According to r²SCAN+U, MnClF (space group No. 14) has a maximum on-site magnetic moment of 4.22 μB, a magnetisation μ$_{0M}$ of 0.00 T and an energy gain of the FM state over the most stable alternative spin configuration of -17 meV per magnetic atom.

According to r²SCAN+rVV10, NaPd$_2$AlO$_6$ (space group No. 5) has a ρ$_{calc}$ of 4.81 g/cm³, an energy above the convex hull of competing phases of -6 meV/atom and a cohesion energy of 4.56 eV/atom.